According to phonons alone in r2SCAN, at 300 K, CaCu2Al intermetallic (R-3m) has a mean free path of electrons at 300 K in r2SCAN, with any correction for spin-orbit coupling of 16.5 nm and a phonon-limited resistivity at 300 K of 6.60 μΩ cm.
At the r2SCAN+rVV10 level, indium telluride (In3Te) (R-3m) shows a density of 6.81 g/cm³, an energy above competing phases of 48 meV/atom, a cohesive energy of 2.78 eV/atom and a states at Fermi level of 0.38 per eV per atom.
At the r²SCAN level, thorium nickel germanide (Th3Ni4Ge4) (Immm) shows a magnetic moment of 0.00 μB/atom.
At the r²SCAN level, technetium nitride (Tc3N2) (R-3m) shows a volume of 10.5 Å³/atom.
At the DD-r2SCANH with spin-orbit coupling level, lutetium oxide (Lu2O3) (R-3c) shows a calculated band gap of 6.90 eV. Measurements on Lu2O3 (cubic, Ia-3) find a band gap of 5.8 eV.
At the Boltzmann equation in PET-MAD, on a structure that the potential relaxed and DFT didn't level, barium copper oxide (BaCu2O2) (I4_1/amd) (temperature: 300) shows a share of the lattice thermal conductivity that is tunnelling between modes at 300 K by the Boltzmann equation in a learned potential of 13.07 %, a share of the heat-carrying phonons' scattering that is by four-phonon collisions at 300 K by the Boltzmann equation in a learned potential of 16.4 %, a free path beyond which half of the heat is carried at 300 K by the Boltzmann equation in a learned potential of 8.9 nm, a lattice thermal conductivity along a at 300 K by the Boltzmann equation in a learned potential of 2.74 W/(m K), a lattice thermal conductivity along b at 300 K by the Boltzmann equation in a learned potential of 2.74 W/(m K) and a lattice thermal conductivity along c at 300 K by the Boltzmann equation in a learned potential of 1.86 W/(m K).
At the r²SCAN level, CoBe8Ga intermetallic (R3m) shows a shear modulus of 143 GPa and a Young's modulus of 321 GPa.
At the an independent-particle absorption spectrum (r2SCAN+rVV10, shifted to HSE06's gap) level, K4Pr2Se3S4 (P2) (remark: 4f levels left out) shows a calculated height of the onset of absorption above the band gap of 0.28 eV, a birefringence at 589 nm of 0.886 and a refractive index at 589 nm of 2.58.